- Y$_2$NiSnSe$_6$ in Pnma, no. 62: r²SCAN ΔH$_f$ -1.2 eV per atom